orthorhombic CaCuIn4 [Cmcm] by DFT (r2SCAN) (remark: metallic, and in good metals electrons carry most of the heat) -> bulk over shear modulus 2.10, longitudinal sound speed 3.66 km/s, transverse sound speed 1.97 km/s, mean sound speed 2.20 km/s, Debye temperature 230 K, minimum lattice thermal conductivity 0.52 W/(m K)
orthorhombic SrAu4Si2 [Cmmm] by DFT (r2SCAN) (remark: metallic, and in good metals electrons carry most of the heat) -> bulk over shear modulus 3.09, longitudinal sound speed 3.47 km/s, transverse sound speed 1.65 km/s, mean sound speed 1.86 km/s, Debye temperature 206 K, minimum lattice thermal conductivity 0.52 W/(m K)
rhombohedral FeNiSi4 [R-3m] by DFT (r2SCAN) (remark: metallic, and in good metals electrons carry most of the heat) -> bulk over shear modulus 2.52, longitudinal sound speed 7.62 km/s, transverse sound speed 3.88 km/s, mean sound speed 4.35 km/s, Debye temperature 554 K, minimum lattice thermal conductivity 1.6 W/(m K)
monoclinic Ta8Nb2Au [C2/m] by DFT (r2SCAN) (remark: metallic, and in good metals electrons carry most of the heat) -> bulk over shear modulus 3.38, longitudinal sound speed 4.24 km/s, transverse sound speed 1.95 km/s, mean sound speed 2.20 km/s, Debye temperature 251 K, minimum lattice thermal conductivity 0.66 W/(m K)
As [Pm-3m] by DFT (r2SCAN) (remark: metallic, and in good metals electrons carry most of the heat) -> bulk over shear modulus 1.68, longitudinal sound speed 4.96 km/s, transverse sound speed 2.86 km/s, mean sound speed 3.17 km/s, Debye temperature 349 K, minimum lattice thermal conductivity 0.81 W/(m K); vs observed: As (rhombohedral, R-3m): Debye temperature = 285 K (mean value)
monoclinic Ag3RuF7 [Cm] by DFT (r2SCAN) -> bulk over shear modulus 2.61, longitudinal sound speed 3.23 km/s, transverse sound speed 1.63 km/s, mean sound speed 1.83 km/s, Debye temperature 227 K, minimum lattice thermal conductivity 0.63 W/(m K)
La6MgTe8 [Fm-3m] by r2SCAN+rVV10 (remark: metallic, and in good metals electrons carry most of the heat) -> bulk over shear modulus 2.07, longitudinal sound speed 3.82 km/s, transverse sound speed 2.07 km/s, mean sound speed 2.31 km/s, Debye temperature 210 K, minimum lattice thermal conductivity 0.41 W/(m K)
monoclinic nickel dithiocyanate [C2/m] by r2SCAN+rVV10 -> bulk over shear modulus 1.85, longitudinal sound speed 4.44 km/s, transverse sound speed 2.49 km/s, mean sound speed 2.77 km/s, Debye temperature 330 K, minimum lattice thermal conductivity 0.84 W/(m K)
tetragonal CaIrIn6 [P4/mmm] by DFT (r2SCAN) (remark: metallic, and in good metals electrons carry most of the heat) -> bulk over shear modulus 2.69, longitudinal sound speed 3.48 km/s, transverse sound speed 1.74 km/s, mean sound speed 1.95 km/s, Debye temperature 198 K, minimum lattice thermal conductivity 0.45 W/(m K)
V6CrCo [Pm-3] by DFT (r2SCAN) (remark: metallic, and in good metals electrons carry most of the heat) -> bulk over shear modulus 2.22, longitudinal sound speed 6.78 km/s, transverse sound speed 3.60 km/s, mean sound speed 4.02 km/s, Debye temperature 514 K, minimum lattice thermal conductivity 1.4 W/(m K)
Sr2ScWO6 [P-1] by r2SCAN+U -> bulk over shear modulus 2.98, longitudinal sound speed 6.08 km/s, transverse sound speed 2.93 km/s, mean sound speed 3.29 km/s, Debye temperature 417 K, minimum lattice thermal conductivity 1.2 W/(m K)
hexagonal Zr6IrP2 [P-62m] by DFT (r2SCAN) (remark: metallic, and in good metals electrons carry most of the heat) -> bulk over shear modulus 2.12, longitudinal sound speed 5.46 km/s, transverse sound speed 2.94 km/s, mean sound speed 3.28 km/s, Debye temperature 365 K, minimum lattice thermal conductivity 0.88 W/(m K)